Calculated properties

Crystal; Space group; Theory; net magnetic moment μ [μ_B/atom]
Ni4O8Sr; No. 166; DFT-HSE06; 0.00
BiLaPd; No. 186; DFT-r2SCAN; 0.00
Zn3Ti2N4; R3m; DFT-r2SCAN; 0.00
Fe12Li11MgS12Se12; No. 5; r2SCAN+rVV10; 0.02